ordered Cs2.5K0.5Sb (P-6m2); r²SCAN; mean electron mass: 0.20 m_e
orthorhombic diantimony trisulfide, +2.25% [001]/[010] shear strain; TM; mean electron mass: 0.40 m_e
HgLi2SiSe3Te (Cm); GGA-PBEsol; mean electron mass: 0.15 m_e
BaSrGa4O8 (P1), on the lattice of BaSrAl4O8; GGA-PBEsol; mean electron mass: 0.35 m_e
Zn3BeSe4 (P-43m), uniaxially strained by +3% along [001]; r²SCAN; mean electron mass: 0.16 m_e
Sn2HfS5Se (Cm), at a pressure of 0.5 GPa; rev-vdW-DF2; mean electron mass: 1.01 m_e
AgKO2 (Pmmm), -3% biaxial strain in (001), no Poisson relaxation; SCAN; mean electron mass: 0.73 m_e
RuAgF6 (R-3), +2.4% uniaxial strain along [0001]; r²SCAN (remark: doubtful); mean electron mass: 2.01 m_e
C6H4N2Se (P2_1/c), at a pressure of 3 GPa; r²SCAN+rVV10 (remark: doubtful); mean electron mass: 2.36 m_e
thortveitite (Sc2Si2O7) (C2/m), at 10 GPa; GGA-PBEsol; mean electron mass: 1.86 m_e
Sn3As4 (P-43m), at 2 GPa; r²SCAN; mean electron mass: 0.28 m_e
LuSF (R-3m), +3.38% [0001]/[11-20] shear strain; HSE (remark: doubtful); mean electron mass: 0.53 m_e